Calculated properties

[PBEsol on rescaled r2SCAN geometries] Cu3Pd (space group Pm-3m), cleavage on the (111) plane, L12 structure, cut between atomic planes 2.12 Å apart, with Cu and Pd outermost on both sides (remark: not checked against measurements): Griffith work of fracture after relaxation in a 1×1 in-plane cell (both fracture surfaces together) = 3.23 J m⁻², unrelaxed work of separation (both surfaces combined) = 3.26 J m⁻², critical stress σc for rigid cleavage, estimated at the r²SCAN peak-stress opening = 24.0 GPa
[rev-vdW-DF2] Mo((CH3)3CN)2(N(CH3)2)2 adsorbed on Si-terminated tetragonal MoSi2(112) precovered with 2.4 N(CH3)2 per nm², 1.65 nm² cell (remark: this method missed its lab check on clean surfaces; it binds differently on the clean surface): shift in adsorption energy vs. the clean surface (positive if weaker) = 0.90 eV
[RPBE on rescaled r2SCAN geometries] PdSi (space group Pnma), free-standing 1.68 nm thick (100) film, 24 atomic layers, both faces Si-terminated and cut 0.97 Å above the next Pd layer (remark: not checked against measurements): formation energy per atom relative to the parent bulk crystal at 0 K = 0.146 eV/atom, (E − E_bulk)/A at 0 K (A the nominal surface area) = 1.29 J m⁻²
[RPBE] body-centered cubic Nb, palladium–vacancy pair, in the most stable geometry along its diffusion pathway (remark: the same calculation in PBEsol missed its lab check): minimum principal component of the elastic dipole tensor (positive = expansive) = -11.9 eV, P2, elastic dipole tensor eigenvalue with P1 ≤ P2 ≤ P3 (positive for expansion) = -11.9 eV, largest eigenvalue of the defect force-dipole tensor (positive when the defect expands the lattice) = -10.0 eV
[r2SCAN ΔSCF] β-Ga2O3 (space group C2/m), C on O's site next to Li on Ga's site, charge +2, on the O site with 3 Ga at 1.84 to 1.94 Å, the O site with 4 Ga at 1.87 to 2.07 Å and the Ga site with 6 O at 1.94 to 2.08 Å, atom: C with 2 O at 1.29 to 1.30 Å, 1 Ga at 2.12 Å and 1 Li at 2.39 Å, part of the defect (remark: such values missed their lab check): initial-state C 1s binding-energy shift with respect to the C interstitial with charge +4 = -2.77 eV
[r²SCAN] amorphous In-Zn-O with In:Zn = 2:1, Zn atom (neighbours O at 1.92, 1.96 and 2.01 Å; nearest metal In at 2.73 Å; 1.93 Å from the defect) at an O vacancy with one H 2.6 Å away (charge 0; as H on metal; the missing O was bonded to 3 In and 1 Zn; the metals nearest to the vacant site are In at 1.8 Å, Zn at 1.9 Å, In at 2.2 Å, In at 2.7 Å and In at 3.4 Å) (remark: a learned potential made the glass; the structure isn't a minimum in HSE06; it may ionize in a larger cell; this form is never the stable one in HSE06): atomic s spin population ρs in the PAW sphere = 0.030 electrons, spin-up minus spin-down p occupancy of the atom's PAW sphere = 0.042 electrons, net spin of d character in the atom's projector augmented-wave sphere = 0.019 electrons
[PBEsol ΔSCF on r2SCAN+rVV10 geometries] clean m-HfO2(-111), N atom (bonded to H and 2 C, and to Hf of the surface) of intact adsorbed HNMe2, 0.76 nm⁻² coverage (remark: not checked against measurements): core-level N 1s binding-energy shift relative to N bonded to H and 2 C in gaseous HNMe2 = 0.35 eV
[G0W0@ωB97X-D3(BJ)//ωB97X-D3(BJ)] gaseous Sc(NH2)(OiPr)2, name: amidodiisopropoxoscandium (remark: not checked against measurements): binding energy of the occupied level numbered 13 from the HOMO, degenerate sets counted once = 22.4 eV, binding energy of the occupied level numbered 14 from the HOMO, degenerate sets counted once = 24.1 eV, binding energy of the occupied level numbered 15 from the HOMO, degenerate sets counted once = 24.9 eV, binding energy of the occupied level numbered 16 from the HOMO, degenerate sets counted once = 29.5 eV, binding energy of the occupied level numbered 17 from the HOMO, degenerate sets counted once = 38.3 eV
[binary-encounter-Bethe (BEB) theory on Hartree-Fock orbitals with an ωB97M-V threshold] gaseous SiF4(PMe3), name: tetrafluoro(trimethylphosphine)silicon (remark: this method missed its lab check): peak value of the total electron ionisation cross-section Q_ion = 16.4 Å²
[LAK on r2SCAN geometries] amorphous In-Ga-O with In:Ga = 3:1, O atom (bonded to 4 In at 2.16 to 2.28 Å), defect-free, melt-quenched sample 8 (remark: such values missed their lab check; a learned potential made the glass): ¹⁷O quadrupolar coupling constant C_Q = 3.32 MHz
[r2SCAN-D4//ωB97X-D3(BJ)] gas-phase dissociative ionization e⁻ + GaMe2(iPr-amd) → GaMe(iPr-amd)⁺ + CH3 + 2 e⁻, iPr-amd: N,N'-diisopropylacetamidinato (remark: not checked against measurements): thermodynamic threshold (T = 0 K) = 8.18 eV
[TASK] B interstitial near the amorphous Al2O3/amorphous InGa3Zn2O8 interface, 1.4 Å into the amorphous InGa3Zn2O8 from interface 2, bonded to 4 O at charge +3, bonded to 1 Ga + 2 O at charge +1 (remark: one site in one model; includes a wider rearrangement of the stack; the defect moves or rebonds away from this site; not converged with the cell's size; an unsure charge correction; its depth differs with its charge; the same calculation in HSE06 missed its lab check): U_eff = E(q+1) + E(q−1) − 2E(q) at q = +2 = -3.85 eV